Computed values

At the PET-MAD-S 1.6 (machine-learned potential) level, Al4NPAs2 (I-42m) shows a Voigt–Reuss–Hill shear modulus of 55.73 GPa, a Hill-averaged Young's modulus of 140.1 GPa, an elastic stiffness constant C$_{11}$ of 146.1 GPa, an elastic stiffness constant C$_{12}$ of 68.90 GPa, an elastic stiffness constant C$_{13}$ of 71.85 GPa and an elastic stiffness constant C$_{33}$ of 145.6 GPa.

At the r2SCAN level, a (001) slab of EuVO$_4$ (europium vanadium oxide) (I4$_1$/a, #88) (11.3 Å film) shows a surface energy γ of 0.79 J/m².

At the HSE06 level, an intermetallic CoPt$_2$Ni(100) slab (I4/mmm, #139) (7.5 Å film) (remark: doubtful: the cells may be in different spin or electronic states, so their differences needn't come from the stated change) shows a magnetic moment per atom of 1.07 Bohr magnetons per atom.

According to HSE06, an intermetallic LaRhGa(11$\bar{2}$0) slab (P6$_3$/mmc, #194) (4.4 Å film) has a calculated band gap of 0.00 eV.

According to r2SCAN, a sodium dopant on a copper site (Na$_{Cu}$) in rhombohedral LaCuO$_3$ (1 in 8) has an average DOS within approximately ±0.4 eV of the Fermi level of 0.198 states/eV per atom.

According to HSE06, ZnCdSn$_2$Sb$_4$ (zinc cadmium tin antimonide) (I$\bar{4}$, #82) has an enthalpy of formation of -0.10 eV per atom.

At the HISS level, the (10-11) surface of ilmenite-type ZnTiO3 (R-3) (12.5 Å film) shows a calculated band gap of 5.43 eV. In experiments on bulk ZnTiO3 (R-3), the band gap is 3.06 eV.

At the HSE06 level, a (001) slab of Sc$_6$Ru$_5$Ge (scandium ruthenium germanide) (Immm, #71) (20.2 Å film) shows a calculated band gap of 0.00 eV.

At the PBEsol level, Pb$_4$Cd$_3$S$_3$Se$_4$ (Cm, #8) shows an average distance from S to its 6 nearest neighbors of 2.889 angstrom.

According to r2SCAN+rVV10, a (010) slab of In$_2$MnZr$_2$S$_6$ (indium manganese zirconium sulfide) (C2/m, #12) (5.4 Å film) (remark: not the ground state) has a largest on-site spin moment of 3.965 μB.

At the PET-OMat-S (machine-learned potential) level, intermetallic Y$_3$PdCu$_2$ (P4/mmm, #123) shows a mean atomic volume of 21.2 Å^3/atom.

At the HSE06 level, a (100) slab of CsKS (cesium potassium sulfide) (P4/nmm, #129) (12.6 Å film) shows a calculated min. direct gap of 2.436 eV.

According to r2SCAN, BaHo$_2$PdO$_5$ (barium holmium palladium oxide) (P4/mbm, #127) has a calculated band gap of 2.22 eV.

At the r2SCAN level, a tantalum dopant on a titanium site (Ta$_{Ti}$) in intermetallic ScTiNi$_4$Al$_2$ (P4/mmm, #123) (1 in 4) shows an energy of substitution of 0.55 eV.

According to N12, Cs2SnCl4Br2 (I4/mmm) (remark: doubtful: it includes the strain energy of another functional's geometry) has an enthalpy of formation of -1.41 eV per atom.

At the mBEEF level, a neutral titanium vacancy (V$_{Ti}$) in intermetallic Ca$_2$TiIr$_3$ (P6$_3$/mmc, #194) (36-atom cell, from the pure elements) (remark: doubtful: it includes the strain energy of another functional's geometry) shows a formation enthalpy of 3.52 eV.

At the HSE06 level, the (001) surface of BaCuAs (P213) (16.5 Å film) shows a calculated min. direct gap of 1.520 eV.

At the WC level, an aluminum dopant on a zinc site (Al$_{Zn}$) (site 2 of 4) in Cd$_2$Zn$_4$STe$_5$ (P1, #1) (1 in 8) (remark: doubtful: it includes the strain energy of another functional's geometry) shows an energy of substitution of 0.96 eV.

At the PET-OMat-S (machine-learned potential) level, an intermetallic Fe$_3$CoNi(11$\bar{2}$0) slab (R3m, #160) (7.4 Å film) (remark: not the ground state) shows a surface energy γ of 2.37 J/m².

According to HSEsol, a (010) slab of RbAgHgSe$_2$ (rubidium silver mercury selenide) (C2/m, #12) (4.4 Å film) has an electron affinity (EA) of 2.71 eV.

At the PBEsol level, CaMgS$_2$ (calcium magnesium sulfide) (Cmcm, #63) shows an enthalpy of formation of -1.76 eV per atom.

According to HSE06+D3, ZrPt2S6 (C2/m) has an average layer spacing d$_{avg}$ of 5.772 angstrom.

According to r2SCAN, a tin dopant on a magnesium site (Sn$_{Mg}$) in intermetallic MgSc$_3$Au$_2$ (Pmc2$_1$, #26) (1 in 4) has an energy of substitution of -0.19 eV.

According to HSE12s, Ru3PtNi3Ge4 (P3m1) has an average DOS within approximately ±0.4 eV of the Fermi level of 0.520 states/eV per atom.